DFT results

ωB97M-V/SMD//B3LYP-D4 gives H3PO4-mediated Si–N bond scission in the SiCN model cluster Si(CH3)(NH2)2-NHSiH3 in water (associative pathway, 3 additional explicit waters, etchant concentration 1 mol/L) (remark: this method missed its lab check) an electronic energy of the third intermediate relative to the separated reactants (adduct) of -112.9 kJ/mol, an electronic energy of the fourth transition state relative to the separated reactants (2 H transfers) of -92.6 kJ/mol, an electronic energy of the fourth intermediate relative to the separated reactants (adduct) of -133.4 kJ/mol, an electronic energy of the fifth transition state relative to the separated reactants (Si-N breaks) of -98.4 kJ/mol and an electronic energy of the product complex relative to the separated reactants of -178.0 kJ/mol. ωB97M-V/SMD//B3LYP-D4 predicts that aqueous Si–Si hydrolysis of the silicon model cluster Si(SiH3)2(OH)–SiH3 (extra explicit H2O: 4, medium: pure water, mechanism: associative) (remark: this method missed its lab check) has an electronic energy of the third intermediate relative to the separated reactants (with the bond broken and a new group on the center) of 33.7 kJ/mol, an electronic energy of the fourth transition state relative to the separated reactants (2 H transfers) of 40.7 kJ/mol and an electronic energy of the product complex relative to the separated reactants of -120.7 kJ/mol. ωB97M-V/SMD//B3LYP-D4 gives the aqueous cleavage of the Si-O bond of Si(OH)2F-OSi(OH)3 (a cluster model of SiO2) by water (helped by NH4⁺) (associative pathway, 3 additional explicit waters, etchant concentration 1 mol/L) (remark: this method missed its lab check) an electronic energy of the third intermediate relative to the separated reactants (adduct) of -26.2 kJ/mol, an electronic energy of the fourth transition state relative to the separated reactants (Si-O breaks) of -24.4 kJ/mol and an electronic energy of the product complex relative to the separated reactants of -50.7 kJ/mol. ωB97M-V/SMD//B3LYP-D4 predicts that the aqueous reaction Si(NHSiH3)3-NH2 + HF + H3PO4 (Si–N cleavage, silicon nitride cluster model) (3 extra explicit H2O, [preassociated etchant] = 1 M, associative mechanism) (remark: this method missed its lab check) has an electronic energy of the third intermediate relative to the separated reactants (adduct) of -153.9 kJ/mol, an electronic energy of the fourth transition state relative to the separated reactants (Si-O breaks) of -102.1 kJ/mol, an electronic energy of the fourth intermediate relative to the separated reactants (adduct) of -145.7 kJ/mol, an electronic energy of the fifth transition state relative to the separated reactants (H transfer) of -124.2 kJ/mol, an electronic energy of the fifth intermediate relative to the separated reactants (adduct) of -129.8 kJ/mol and an electronic energy of the sixth transition state relative to the separated reactants (Si-N breaks) of -92.0 kJ/mol. ωB97M-V/SMD//B3LYP-D4 gives the aqueous cleavage of the Zr-O bond of ZrF3-OZr(OH)3 (a cluster model of ZrO2) by HF2⁻ (3 further explicit waters, etchant at 1 mol/L, a path on which the metal first binds the new group) (remark: this method missed its lab check; includes the metal's uptake of water; the metal may hold too few waters; forms with a further bridge, which can be much lower, were left out) an electronic energy of the third intermediate relative to the separated reactants (with the bond whole and a new group other than water on the metal) of -266.6 kJ/mol, an electronic energy of the fourth transition state relative to the separated reactants (Zr-O breaks) of -215.9 kJ/mol and an electronic energy of the product complex relative to the separated reactants of -244.5 kJ/mol. ωB97M-V/SMD//B3LYP-D4 predicts that the aqueous cleavage of the Sb-O bond of Sb(OH)2-OSb(OH)2 (a cluster model of the native oxide of a III-V compound of Sb) by acid hydrolysis with H3O⁺ (associative pathway, 3 additional explicit waters, etchant concentration 1 mol/L) (remark: this method missed its lab check; probably too high, as the hydronium must stay beside the bond) has an electronic energy of the third intermediate relative to the separated reactants (adduct) of -48.2 kJ/mol and an electronic energy of the product complex relative to the separated reactants of -42.3 kJ/mol. ωB97M-V/SMD//B3LYP-D4 predicts that the aqueous cleavage of the Si-Ge bond of Si(GeH3)2(OH)-GeH3 (a cluster model of SiGe) by water (3 further explicit waters, in pure water, associative path) (remark: this method missed its lab check) has an electronic energy of the third intermediate relative to the separated reactants (with the bond broken and a new group on the center) of 23.0 kJ/mol, an electronic energy of the fourth transition state relative to the separated reactants (H transfer) of 28.2 kJ/mol and an electronic energy of the product complex relative to the separated reactants of -97.4 kJ/mol. ωB97M-V/SMD//B3LYP-D4 gives Si–N bond cleavage in Si(OH)3-NHBH2 (a cluster model of SiBN) by HF together with H3O⁺ in aqueous solution (3 extra explicit H2O, [preassociated etchant] = 1 M, associative mechanism) (remark: this method missed its lab check) an electronic energy of the third intermediate relative to the separated reactants (adduct) of -47.1 kJ/mol, an electronic energy of the fourth transition state relative to the separated reactants (Si-N breaks) of -43.4 kJ/mol and an electronic energy of the product complex relative to the separated reactants of -111.6 kJ/mol. ωB97M-V/SMD//B3LYP-D4 gives the aqueous reaction Si(NH2)3-N(SiH3)2 + H3PO4 + H3O⁺ (Si–N cleavage, silicon nitride cluster model) (3 extra explicit H2O, [preassociated etchant] = 1 M, associative mechanism) (remark: this method missed its lab check) an electronic energy of the third intermediate relative to the separated reactants (adduct) of -206.0 kJ/mol, an electronic energy of the fourth transition state relative to the separated reactants (H transfer) of -203.3 kJ/mol, an electronic energy of the fourth intermediate relative to the separated reactants (adduct) of -232.8 kJ/mol, an electronic energy of the fifth transition state relative to the separated reactants (3 H transfers) of -175.0 kJ/mol, an electronic energy of the fifth intermediate relative to the separated reactants (adduct) of -215.5 kJ/mol and an electronic energy of the sixth transition state relative to the separated reactants (Si-N breaks) of -185.3 kJ/mol. ωB97M-V/SMD//B3LYP-D4 predicts that the Ti(OH)3-NHTi(OH)3 + H2O2 reaction (aq, Ti–N cleavage, O–O retained, cluster model of oxidized Ti nitride surface) (3 extra explicit H2O, [etchant] = 1 M, incoming ligand coordinates to the metal first) (remark: this method missed its lab check; includes the metal's uptake of water; the metal may hold too few waters; forms with a further bridge, which can be much lower, were left out) has an electronic energy of the third intermediate relative to the separated reactants (with the bond whole and a new group other than water on the metal) of -146.3 kJ/mol, an electronic energy of the fourth transition state relative to the separated reactants (Ti-N breaks) of -76.1 kJ/mol and an electronic energy of the product complex relative to the separated reactants of -129.7 kJ/mol. ωB97M-V/SMD//B3LYP-D4 gives ethylenediamine-assisted hydrolysis of the Si–N bond in the silicon nitride cluster model Si(NHSiH3)2F-NHSiH3 in aqueous solution (associative pathway, 3 additional explicit waters, etchant concentration 1 mol/L) (remark: this method missed its lab check) an electronic energy of the third intermediate relative to the separated reactants (adduct) of -64.2 kJ/mol, an electronic energy of the fourth transition state relative to the separated reactants (Si-N breaks and H transfer) of -45.2 kJ/mol and an electronic energy of the product complex relative to the separated reactants of -77.4 kJ/mol. ωB97M-V/SMD//B3LYP-D4 gives the aqueous reaction Si(NH2)(OH)2-OSiH3 + H3O⁺ (acid hydrolysis of the Si-O bond, silicon oxynitride cluster model) (associative pathway, 3 additional explicit waters, etchant concentration 1 mol/L) (remark: this method missed its lab check) an electronic energy of the third intermediate relative to the separated reactants (adduct) of -69.1 kJ/mol, an electronic energy of the fourth transition state relative to the separated reactants (Si-O breaks) of -59.3 kJ/mol and an electronic energy of the product complex relative to the separated reactants of -65.1 kJ/mol.